Computed values

We ran DFT (PBE) on Mo<sub>4</sub>AlB<sub>3</sub> (space group I4/mcm) and found that its cell volume per atom is 11.5 Å³/atom.

We ran a fit to the RPA's screening (on r2SCAN's bands) on Sr(N3)2 (space group I422) and found that its inverse range of the dielectric screening is 1.35 Å⁻¹.

When Sr<sub>2</sub>AsF (space group Pnma) is calculated with PET-MAD, harmonic (on a structure that the potential relaxed and DFT didn't), the frequency of the softest zone-centre optic mode with a machine-learning interatomic potential (negative when imaginary) is 33 cm⁻¹, the highest Γ-point phonon frequency without LO-TO splitting (machine-learning potential) is 307 cm⁻¹, the lowest phonon frequency at cell-doubling wavevectors from a machine-learning potential (negative if imaginary) is 16 cm⁻¹, the most negative phonon frequency (MLIP, 0 if no imaginary modes) is 0 cm⁻¹, the maximum phonon frequency (machine-learning potential) is 334 cm⁻¹ and the ⟨ω<sub>ph</sub>⟩ (ML potential) is 153 cm⁻¹.

When V<sub>2</sub>H (space group P4<sub>2</sub>/mmc) is calculated with DFT (r2SCAN), the maximum atomic magnetic moment μ<sub>max</sub> is 1.53 Bohr magnetons, the saturation magnetisation μ_0M_s is 0.32 T, the absolute spin polarisation at the Fermi level is 35 % and the energy by which FM order is favored over the best competing order is 54 meV per magnetic atom.

When CaB<sub>2</sub>O<sub>4</sub> (space group P6<sub>3</sub>) is calculated with DFT (r2SCAN), the calculated density is 3.34 g cm⁻³, the energy relative to competing phases is 29 meV/atom and the cohesive energy is 6.60 eV/atom. When CaB2O4 (calciborite, Pccn) is measured, the density is 2.88 g/cm³ (directly measured, natural mineral).

When FeAuF<sub>6</sub> (space group Fm-3m) is calculated with r2SCAN+U, the maximum atomic magnetic moment μ<sub>max</sub> is 3.94 Bohr magnetons, the saturation magnetisation μ_0M_s is 0.27 T and the energy by which FM order is favored over the best competing order is 117 meV per magnetic atom.

When YbOCl (space group P4/nmm) is calculated with r2SCAN+rVV10, the cell volume per atom is 16.0 Å³/atom.

When DyNi4B4 (space group R-3m) is calculated with DFT (PBE), the calculated density is 8.14 g cm⁻³, the energy relative to competing phases is 27 meV/atom and the N(E<sub>F</sub>) is 0.32 per eV per atom.

We ran r2SCAN+U on MnVBr<sub>4</sub> (space group P2<sub>1</sub>/c) and found that its net spin moment is 0.00 μB per atom.

When FeRuO3 (space group Pc) is calculated with r2SCAN+U, the cell volume per atom is 10.1 Å³/atom.

When Cr<sub>2</sub>Be<sub>3</sub>B (space group P6<sub>3</sub>/mmc) (treated as non-magnetic) is calculated with DFT (r2SCAN), the computed bandgap energy is 0.00 eV.

When TlW<sub>2</sub>O<sub>5</sub>N (space group Ima2) is calculated with DFT (r2SCAN), the cell volume per atom is 15.5 Å³/atom.

We ran r2SCAN+rVV10 on AgTaF<sub>9</sub> (space group P1) and found that its calculated density is 5.19 g cm⁻³, its energy relative to competing phases is 72 meV/atom and its cohesive energy is 4.04 eV/atom.

When Li<sub>8</sub>Sb<sub>2</sub>O<sub>8</sub>(O<sub>2</sub>) (space group Pc) is calculated with DFT (r2SCAN), the calculated density is 4.16 g cm⁻³, the energy relative to competing phases is 20 meV/atom and the cohesive energy is 4.22 eV/atom.

We ran PBE+U on LiMnRe3O12 (space group Pm) and found that its cell volume per atom is 23.6 Å³/atom.

We ran r2SCAN+rVV10 on Tl<sub>2</sub>PbBr<sub>4</sub> (space group Cc) and found that its G is 8 GPa and its E-modulus is 22 GPa.